First-principles data

- clean Co(0001) surface, C atom (bonded to 3 H and C) of intact adsorbed acetic acid, coverage 1.19 per nm²: PBEsol ΔSCF on r2SCAN+rVV10 geometries (remark: the hole is probably overscreened in this small cell) Fermi-referenced C 1s XPS binding energy calibrated to a single measured peak 285.91 eV
- Ir(111), with a quarter layer of O in fcc hollows (2×2), C atom (in C3H9Si; bonded to 3 H and Si; one of 3 alike) of reacted SiMe3Cl (split into C3H9Si (on O) and Cl (on Ir)), coverage 0.98 per nm²: PBEsol ΔSCF on r2SCAN+rVV10 geometries (remark: its lab check passed, but had no case like this; other products may be lower) Fermi-referenced C 1s XPS binding energy calibrated to a single measured peak 283.38 eV
- amorphous InGaZnO₄ surface at a coverage of 6.9 OH per nm², C atom (bonded to H, O and 2 C) of intact adsorbed AlMe2(OiPr), coverage 0.86 per nm²: PBEsol ΔSCF on r2SCAN+rVV10 geometries (remark: its lab check passed, but had no case like this; one small patch, and a learned potential made the glass; the surface is metastable, as it has a lower form; a bond of the surface opens) C 1s binding energy (referenced to the vacuum level of the adsorbate-free surface, calibrated to one measured line) 291.36 eV
- amorphous Al₂O₃ surface at a coverage of 7.2 OH per nm², C atom (in C12H33HfN4; bonded to 2 H, N and C; C-N 1.48 Å, C-C 1.52 Å) of reacted Hf(NEtMe)4 (turned into C12H33HfN4 (with H from the slab, on O)), coverage 0.45 per nm²: PBEsol ΔSCF on r2SCAN+rVV10 geometries (remark: its lab check passed, but had no case like this; one small patch, and a learned potential made the glass; the surface is metastable, as it has a lower form; other products may be lower) C 1s binding energy (referenced to the vacuum level of the adsorbate-free surface, calibrated to one measured line) 291.20 eV
- bare Cu(111), C atom (in C8H8O2Ru; bonded to 2 H and 2 C; one of 2 alike) of reacted tricarbonyl(1,3-cyclohexadiene)ruthenium (split into C8H8O2Ru (on Cu) and CO (on Cu)), coverage 1.14 per nm²: PBEsol ΔSCF on r2SCAN+rVV10 geometries (remark: its lab check passed, but had no case like this; other products may be lower; the hole is probably overscreened in this small cell; a charge-transfer final state, so the main line may lie higher) Fermi-referenced C 1s XPS binding energy calibrated to a single measured peak 284.91 eV
- clean Ru(0001) surface, C atom (bonded to 3 H and C) of intact adsorbed butanal, coverage 0.99 per nm²: PBEsol ΔSCF on r2SCAN+rVV10 geometries (remark: its lab check passed, but had no case like this; the hole is probably overscreened in this small cell; a charge-transfer final state, so the main line may lie higher) Fermi-referenced C 1s XPS binding energy calibrated to a single measured peak 284.82 eV
- α-cristobalite SiO2(101) with 4.9 single silanols per nm², C atom (in C10H23MoN3; bonded to 3 H and N) of the adsorbed product of the step O-Mo(NtBu)2(NMe2)* + O → O-Mo(NtBu)2(NMeCH2)* + OH (earlier: Mo(NtBu)2(NMe2)2 binds at O-H and loses NMe2 as HNMe2), coverage 0.61 per nm²: HSE06 ΔSCF on r2SCAN+rVV10 geometries (remark: its lab check passed, but had no case like this; the product may have lower forms) C 1s binding energy (referenced to the vacuum level of the adsorbate-free surface, calibrated to one measured line) 291.97 eV
- amorphous Si2N2O with 1.7 NH2, 3.4 OH and 3.4 NH per nm², C atom (in C5HF6O2, which has no bond to the surface; bonded to O and 2 C; one of 2 alike) of reacted hexafluoroacetylacetone (enol) (split into C5HF6O2 (with no bond to the surface) and H (on N)), coverage 0.85 per nm²: HSE06 ΔSCF on r2SCAN+rVV10 geometries (remark: its lab check passed, but had no case like this; one small patch, and a learned potential made the glass; the surface is metastable, as it has a lower form; other products may be lower) C 1s binding energy (referenced to the vacuum level of the adsorbate-free surface, calibrated to one measured line) 291.92 eV
- gaseous carbon tetrafluoride (CF4), C atom (bonded to 4 F), isolated molecule: r2SCAN ΔSCF on r2SCAN+rVV10 geometries C 1s XPS binding energy on the vacuum scale with single-line experimental calibration 301.72 eV, C 1s BE shift from C with 4 bonded H neighbors in CH₄ vapor 10.88 eV, C 1s CLS in the initial-state approximation, relative to C bonded to 4 H in an isolated CH₄ molecule 10.13 eV, core-hole screening part of the C 1s CLS relative to C coordinated to 4 H in an isolated CH₄ molecule 0.75 eV
- bare Rh(111), C atom (in CO; bonded to O, and to 3 Rh of the surface; one of 2 alike) of reacted Mo(CO)6 (split into C4MoO4 (on Rh) and 2 × CO (on Rh)), coverage 1.01 per nm²: PBEsol ΔSCF on r2SCAN+rVV10 geometries (remark: its lab check passed, but had no case like this; other products may be lower) Fermi-referenced C 1s XPS binding energy calibrated to a single measured peak 285.39 eV
- bare RuAl(110), C atom (bonded to H and 2 C, and to Ru of the surface; one of 2 alike) of intact adsorbed Pt(MeCp)Me3, coverage 1.00 per nm²: PBEsol ΔSCF on r2SCAN+rVV10 geometries (remark: its lab check passed, but had no case like this; partly dissociated, with a bond stretched by over 18%; at best metastable, as a reacted form is lower) Fermi-referenced C 1s XPS binding energy calibrated to a single measured peak 283.95 eV
- gaseous dicobalt hexacarbonyl tert-butylacetylene (CCTBA), C atom (bonded to 4 C), isolated molecule: RPBE ΔSCF on r2SCAN+rVV10 geometries C 1s XPS binding energy on the vacuum scale with single-line experimental calibration 291.10 eV, C 1s BE shift from C with 4 bonded H neighbors in CH₄ vapor 0.26 eV
- hydroxylated m-HfO₂(-111) with terminal and bridging OH coverages of 2.3 and 2.3 nm⁻², C atom (bonded to 2 H and 2 C; 2.4 Å above the adsorbate-free surface's top heavy atom; one of 3 alike) of intact adsorbed HexSH, coverage 0.76 per nm²: r2SCAN ΔSCF on r2SCAN+rVV10 geometries (remark: its lab check passed, but had no case like this) C 1s binding energy (referenced to the vacuum level of the adsorbate-free surface, calibrated to one measured line) 289.86 eV
- gaseous (di-sec-butylamino)silane (SiH3(NsBu2)), C atom (bonded to H, N and 2 C; one of 2 alike), isolated molecule: RPBE ΔSCF on r2SCAN+rVV10 geometries C 1s XPS binding energy on the vacuum scale with single-line experimental calibration 291.07 eV, C 1s BE shift from C with 4 bonded H neighbors in CH₄ vapor 0.23 eV
- clean (010)-oriented NiSi surface (Pnma convention, b shorter than a and c), C atom (bonded to H, 2 C and Pt) of intact adsorbed Pt(MeCp)Me3, coverage 0.89 per nm²: RPBE ΔSCF on r2SCAN+rVV10 geometries (remark: its lab check passed, but had no case like this; the thin slab distorts; the surface is metastable, as it has a lower form; partly dissociated, with a bond stretched by over 18%; at best metastable, as a reacted form is lower) Fermi-referenced C 1s XPS binding energy calibrated to a single measured peak 284.29 eV
- (0001) face of beta-Si₃N₄ bearing 6.0 NH₂ and 6.0 NH species per square nanometre, C atom (in C8H8O2Ru; bonded to H, 2 C and Ru; C-C 1.42 to 1.43 Å, C-Ru 2.16 Å; one of 2 alike) of the adsorbed product of the step Ru(chd)(CO)3 → Ru(chd)(CO)2* + CO (chd = 1,3-cyclohexadiene), coverage 0.67 per nm²: HSE06 ΔSCF on r2SCAN+rVV10 geometries (remark: its lab check passed, but had no case like this; the product may have lower forms) C 1s binding energy (referenced to the vacuum level of the adsorbate-free surface, calibrated to one measured line) 288.99 eV
- gaseous dimethyl ether (Me2O), C atom (bonded to 3 H and O; one of 2 alike), isolated molecule: HSE06 ΔSCF on r2SCAN+rVV10 geometries C 1s XPS binding energy on the vacuum scale with single-line experimental calibration 292.26 eV, C 1s BE shift from C with 4 bonded H neighbors in CH₄ vapor 1.42 eV
- clean Mo(110) surface, C atom (bonded to F and 2 C, and to Mo of the surface) of intact adsorbed hexafluorobutadiene, coverage 0.89 per nm²: PBEsol ΔSCF on r2SCAN+rVV10 geometries (remark: its lab check passed, but had no case like this; at best metastable, as a reacted form is lower) Fermi-referenced C 1s XPS binding energy calibrated to a single measured peak 286.09 eV
- gaseous propene, C atom (bonded to H and 2 C), isolated molecule: r2SCAN ΔSCF on r2SCAN+rVV10 geometries C 1s XPS binding energy on the vacuum scale with single-line experimental calibration 290.76 eV, C 1s BE shift from C with 4 bonded H neighbors in CH₄ vapor -0.08 eV, C 1s CLS in the initial-state approximation, relative to C bonded to 4 H in an isolated CH₄ molecule 0.73 eV, core-hole screening part of the C 1s CLS relative to C coordinated to 4 H in an isolated CH₄ molecule -0.81 eV
- clean TiN(100) surface, C atom (bonded to 3 H and C; one of 3 alike) of intact adsorbed NEt3, coverage 0.86 per nm²: r2SCAN ΔSCF on r2SCAN+rVV10 geometries (remark: its lab check passed, but had no case like this; the hole is probably overscreened in this small cell) Fermi-referenced C 1s XPS binding energy calibrated to a single measured peak 286.36 eV
- gaseous di-sec-butylamine (HNsBu2), C atom (bonded to 2 H and 2 C; one of 2 alike), isolated molecule: HSE06 ΔSCF on r2SCAN+rVV10 geometries C 1s XPS binding energy on the vacuum scale with single-line experimental calibration 290.22 eV, C 1s BE shift from C with 4 bonded H neighbors in CH₄ vapor -0.62 eV
- bare Si(100), with buckled dimers (p(2×2)), C atom (bonded to 2 O and C, and to Si of the surface) of intact adsorbed EtCOOH, coverage 0.85 per nm²: r2SCAN ΔSCF on r2SCAN+rVV10 geometries C 1s binding energy (referenced to the vacuum level of the adsorbate-free surface, calibrated to one measured line) 291.61 eV
- clean W(110) surface, C atom (bonded to H and 2 C, and to 3 W of the surface) of intact adsorbed Ru(EtCp)2, coverage 0.88 per nm²: PBEsol ΔSCF on r2SCAN+rVV10 geometries (remark: its lab check passed, but had no case like this; partly dissociated, with a bond stretched by over 18%) Fermi-referenced C 1s XPS binding energy calibrated to a single measured peak 284.84 eV
- bare CoSi2(111), ending in a Si-Co-Si trilayer, C atom (bonded to O and 2 C, and to Co of the surface) of intact adsorbed acetylacetone (enol), coverage 0.91 per nm²: r2SCAN ΔSCF on r2SCAN+rVV10 geometries (remark: its lab check passed, but had no case like this) Fermi-referenced C 1s XPS binding energy calibrated to a single measured peak 285.30 eV